Calculated properties

crystal  symmetry  case  functional  computed band gap [eV]
hexagonal IrZn2Ge  P6_3/mmc  -  HSE06 hybrid DFT  0.00
tetragonal ZrMo4(100)  I4/m  d_slab = 10.7 Å  HSEsol  0.00
In4AlP4As  I-4m2  -  HSE03  1.41
orthorhombic ZnGeO3  Pnma  -  r2SCAN+SOC  2.80